DFT results

2H-WTe2 [P6_3/mmc], nanosheet, 2 monolayers by rVV10 -> average nearest-neighbor distance ⟨dNN⟩ 2.767 Å, vertical height h between the lowest and highest atoms 10.80 Å, mean spacing of neighbouring layers 7.136 Å
FeSb2 (001) [Pnnm], t_film = 7.8 Å by PBEsol (remark: doubtful) -> average nearest-neighbor distance ⟨dNN⟩ 2.463 Å, distance between the top and bottom atomic planes of the slab 6.176 Å, shortest nearest-neighbor distance 2.431 Å